First-principles data

PBEsol run on Co4NiVS8 [R3m, #160], neutral vanadium antisite on the Co site (4-fold site), 28 atoms per supercell finished: average nearest-neighbor outward relaxation at the defect site = 0.090 Å, maximum host-atom displacement Δr_max = 0.095 Å
r2SCAN run on Hf6VSb2 [P31m, #157], neutral vacant Sb site (Va_Sb), 27 atoms per supercell finished: average nearest-neighbor outward relaxation at the defect site = -0.012 Å, maximum host-atom displacement Δr_max = 0.177 Å
r2SCAN run on NbMo11Al4 [I-42m], neutral Nb-on-Mo antisite (site 3 of 3), 32-atom cell finished: average nearest-neighbor outward relaxation at the defect site = 0.011 Å, maximum host-atom displacement Δr_max = 0.018 Å
r2SCAN run on Cd5S4Se [Cm, #8], neutral vacant Cd site (Va_Cd) (site 5 of 5), 30 atoms per supercell finished: average nearest-neighbor outward relaxation at the defect site = -0.209 Å, maximum host-atom displacement Δr_max = 0.242 Å